Calculated properties

amorphous In-Ga-O with In:Ga = 1:5, O atom (bonded to 3 Ga; to 1 In and 2 Ga without the defect; 2.43 Å from the defect) at interstitial H (charge -1; as H on metal; nearest metals Ga at 1.7 Å, In at 2.0 Å, Ga at 3.1 Å, Ga at 3.2 Å and Ga at 3.2 Å) / r²SCAN (remark: such values missed their lab check; a learned potential made the glass; usually not the lowest form at this charge; includes a lasting rearrangement of the glass) / NQCC C_Q for ¹⁷O 4.84 MHz / electric field gradient asymmetry parameter 0.07
amorphous Ga-Zn oxide (Ga:Zn = 2:1), H atom (neighbours Ga at 1.63 Å (which has 3 O), Ga at 1.84 Å (3 O); nearest O at 2.65 and 2.76 Å) at an O vacancy holding one H (charge 0; as H on metal; the missing O was bonded to 3 Ga; nearest metals Ga at 1.6 Å, Ga at 1.9 Å, Ga at 2.1 Å, Ga at 3.6 Å and Ga at 3.6 Å) / HSE06 on r2SCAN geometries (remark: not checked against measurements; a learned potential made the glass; this form is never the stable one in HSE06) / isotropic ¹H HFCC 115 MHz / smallest-magnitude principal value of the ¹H hyperfine tensor 104 MHz / second-strongest principal hyperfine coupling to the hydrogen-1 nucleus 107 MHz / ¹H hyperfine coupling tensor principal component (largest in magnitude) 134 MHz
GeO₂ in the amorphous state, reaction Ge-O + HF → Ge-F + H-O of one molecule with one Ge-O bond, at one 1.76 Å bond picked as typical, with the attacked Ge bonded to O at 1.75, O at 1.76, O at 1.77 and O at 1.77 Å, and the leaving O to 2 Ge at an angle of 126° to the bond, with the molecule beside it, before it reacts / r2SCAN+rVV10 (remark: a learned potential made the glass) / partial charge of the attacked germanium from Bader analysis 2.49 e / net Bader charge on the departing O -1.24 e / Bader charge on the F atom of the molecule -0.81 e / Bader charge of the transferred hydrogen 0.76 e
H interstitial near Si₃N₄ on both polar faces of Al₀.₂₅Ga₀.₇₅N, 1.2 Å into the Al0.25Ga0.75N from interface 1, the metal face, (0001), of Al0.25Ga0.75N against Si3N4, bonded to 1 N at charge +1, bonded to 2 Al + 1 Ga at charge -1 / HSE06 (remark: one site in one model; its depth differs with its charge; this method missed its lab check) / thermodynamic charge-state transition energy (+1/-1) from the valence band top of Al₀.₂₅Ga₀.₇₅N 3.03 eV / CTL (+1/-1) depth below the Al₀.₂₅Ga₀.₇₅N CBM 0.69 eV / thermodynamic transition level ε(+1/-1) relative to the valence band maximum of amorphous Si₃N₄ 2.28 eV / trap level (+1/-1) below E_C of a-Si₃N₄ 2.16 eV